Simulation summary

CsCu2I2Cl (space group P21/m); r²SCAN+rVV10; average partial charge on cesium by Bader partitioning: 0.84 e; average partial charge on copper by Bader partitioning: 0.41 e; average partial charge on iodine by Bader partitioning: -0.46 e; average partial charge on chlorine by Bader partitioning: -0.73 e
HfTaMn$_4$ (space group P-3m1); r2SCAN meta-GGA; average partial charge on hafnium by Bader partitioning: 1.22 e; average partial charge on tantalum by Bader partitioning: 0.48 e; average partial charge on manganese by Bader partitioning: -0.43 e
C8H5NO (space group P21/c); r²SCAN+rVV10; average partial charge on carbon by Bader partitioning: 0.25 e; average partial charge on hydrogen by Bader partitioning: 0.10 e; average partial charge on oxygen by Bader partitioning: -1.18 e; average partial charge on nitrogen by Bader partitioning: -1.29 e
LaRh$_6$As$_4$ (space group P-6m2); r2SCAN meta-GGA; average partial charge on lanthanum by Bader partitioning: 1.58 e; average partial charge on rhodium by Bader partitioning: -0.21 e; average partial charge on arsenic by Bader partitioning: -0.08 e
Sc$_3$Ti$_4$ (space group P6$_3$/m); r2SCAN meta-GGA; average partial charge on scandium by Bader partitioning: 0.85 e; average partial charge on titanium by Bader partitioning: -0.64 e
NaLiHfO$_3$ (space group C2/c); r2SCAN meta-GGA; average partial charge on sodium by Bader partitioning: 0.86 e; average partial charge on lithium by Bader partitioning: 0.90 e; average partial charge on hafnium by Bader partitioning: 2.66 e; average partial charge on oxygen by Bader partitioning: -1.47 e
Mg3GaSn2 (space group C2/c); r2SCAN meta-GGA; average partial charge on magnesium by Bader partitioning: 1.47 e; average partial charge on gallium by Bader partitioning: -1.22 e; average partial charge on tin by Bader partitioning: -1.59 e
Ba5InSe6 (space group C2/m); r²SCAN+rVV10; average partial charge on barium by Bader partitioning: 1.43 e; average partial charge on indium by Bader partitioning: 0.88 e; average partial charge on selenium by Bader partitioning: -1.34 e
α-(UO$_2$)$_2$(C$_2$O$_4$)(OH)$_2$·2H$_2$O; r²SCAN+rVV10; average partial charge on uranium by Bader partitioning: 3.11 e; average partial charge on hydrogen by Bader partitioning: 0.65 e; average partial charge on carbon by Bader partitioning: 1.77 e; average partial charge on oxygen by Bader partitioning: -1.14 e
RhIrPt$_2$ (space group I-4m2); r2SCAN meta-GGA; average partial charge on rhodium by Bader partitioning: 0.23 e; average partial charge on iridium by Bader partitioning: 0.07 e; average partial charge on platinum by Bader partitioning: -0.15 e
Hf2MoPd (space group P4/mmm); r2SCAN meta-GGA; average partial charge on hafnium by Bader partitioning: 1.28 e; average partial charge on molybdenum by Bader partitioning: -1.14 e; average partial charge on palladium by Bader partitioning: -1.41 e
La$_2$MgPtO$_6$ (space group R-3); r2SCAN meta-GGA; average partial charge on lanthanum by Bader partitioning: 2.15 e; average partial charge on magnesium by Bader partitioning: 1.76 e; average partial charge on platinum by Bader partitioning: 1.56 e; average partial charge on oxygen by Bader partitioning: -1.27 e
Zn$_3$Al (space group P4/mmm); r2SCAN meta-GGA; average partial charge on zinc by Bader partitioning: -0.15 e; average partial charge on aluminum by Bader partitioning: 0.44 e
Ca$_2$YRh$_4$Sb$_3$ (space group P-4m2); r2SCAN meta-GGA; average partial charge on calcium by Bader partitioning: 1.43 e; average partial charge on yttrium by Bader partitioning: 1.55 e; average partial charge on rhodium by Bader partitioning: -0.94 e; average partial charge on antimony by Bader partitioning: -0.21 e
CaCo$_2$AsP (space group I4mm); r2SCAN meta-GGA; average partial charge on calcium by Bader partitioning: 1.40 e; average partial charge on cobalt by Bader partitioning: 0.03 e; average partial charge on arsenic by Bader partitioning: -0.69 e; average partial charge on phosphorus by Bader partitioning: -0.77 e
ScMgCu$_{10}$ (space group Pmmm); r2SCAN meta-GGA; average partial charge on scandium by Bader partitioning: 1.66 e; average partial charge on magnesium by Bader partitioning: 1.59 e; average partial charge on copper by Bader partitioning: -0.33 e
La$_6$BiSe$_5$ (space group C2/m); r²SCAN+rVV10; average partial charge on lanthanum by Bader partitioning: 1.54 e; average partial charge on bismuth by Bader partitioning: -1.63 e; average partial charge on selenium by Bader partitioning: -1.52 e
Rb2KCuO2 (space group Pnnm); r2SCAN meta-GGA; average partial charge on rubidium by Bader partitioning: 0.77 e; average partial charge on potassium by Bader partitioning: 0.82 e; average partial charge on copper by Bader partitioning: 0.33 e; average partial charge on oxygen by Bader partitioning: -1.34 e
barium bromate (Ba(BrO$_3$)$_2$) (space group C2/c); r2SCAN meta-GGA; average partial charge on barium by Bader partitioning: 1.71 e; average partial charge on bromine by Bader partitioning: 2.13 e; average partial charge on oxygen by Bader partitioning: -1.00 e
PdZn$_3$ (space group I4/mmm); r2SCAN meta-GGA; average partial charge on palladium by Bader partitioning: -0.66 e; average partial charge on zinc by Bader partitioning: 0.22 e
CeAl$_2$Ge$_2$ (space group P-3m1); r2SCAN meta-GGA; average partial charge on cerium by Bader partitioning: 1.43 e; average partial charge on aluminum by Bader partitioning: 1.67 e; average partial charge on germanium by Bader partitioning: -2.38 e
NdNi9In2 (space group P4/mbm); r2SCAN meta-GGA; average partial charge on neodymium by Bader partitioning: 1.54 e; average partial charge on nickel by Bader partitioning: -0.26 e; average partial charge on indium by Bader partitioning: 0.40 e
Ti2NbN (space group R-3m); r2SCAN meta-GGA; average partial charge on titanium by Bader partitioning: 1.30 e; average partial charge on niobium by Bader partitioning: -0.75 e; average partial charge on nitrogen by Bader partitioning: -1.86 e
CrSeS (space group P-6m2); r²SCAN+rVV10; average partial charge on chromium by Bader partitioning: 1.21 e; average partial charge on selenium by Bader partitioning: -0.54 e; average partial charge on sulfur by Bader partitioning: -0.67 e